With a fit to the RPA's screening (on r2SCAN's bands), we obtain for Ba2MgO3 [No. 15] an inverse range of the screening of 1.34 Å⁻¹.

Calculations on the (010) surface plane of SrTi2O5 [No. 63] with r²SCAN yield a surface energy of 0.7 J/m².

With r²SCAN, we obtain for the (121) surface of Cu3Al [Pmmn] a surface energy of 1.6 J/m².

Calculations on CaLaAgSe3 [No. 62] (gap: HSE06, wavelength: 254, period: 100, width: 30, height: 150) with r2SCAN with the gap of HSE06, with independent particles yield a film's refractive index n at 254 nm of 2.77 and a film's extinction coefficient k at 254 nm of 1.68.

With r²SCAN, we obtain for Li2NiAl4 [No. 63] a density of 2.82 g/cm³, an energy above competing phases of 108 meV/atom, a cohesive energy of 3.41 eV/atom and a states at Fermi level of 0.23 per eV per atom.

Calculations on Ga(SeO4)F [No. 62] with HSE yield a formation energy of -1.3 eV per atom.

Calculations on NaMo3Re3Te6Se2 [No. 146] with r2SCAN+rVV10 yield a density of 8.32 g/cm³, an energy above competing phases of 5 meV/atom and a cohesive energy of 4.59 eV/atom.

Calculations on the (1-10) surface plane of (BF3)(SeOF2)(CF4)2 [No. 1] with r2SCAN+D4 yield a surface energy of 0.1 J/m².

With DFT-LDA, we obtain for La2AgSi3 [P-6m2] a volume of 21 Å³ per atom.

Calculations on MgBeF4 [No. 63] with r2SCAN+rVV10 yield a volume of 10 Å³ per atom.

Calculations on ordered Sn0.5Ge0.5S [No. 11] with phonons at Γ and the response to a field (r2SCAN+rVV10) yield a static permittivity, as AMSET was given it of 24.7 and a polar phonon's effective energy of 31 meV.

Calculations on InPS [No. 62] with HSE (remark: relaxed again to a c axis 11% longer than its try's) yield a highest vibration at Γ, without the longitudinal shift, in HSE06 of 437 cm⁻¹, a strength of the strongest infrared line in HSE06 of 213 km/mol per formula unit, a strength per volume of all the infrared lines in HSE06 of 10.27 km/mol per Å³, a share of the strongest infrared line in the strength of all, in HSE06 of 28 % and a frequency of the strongest infrared line in HSE06 of 261 cm⁻¹.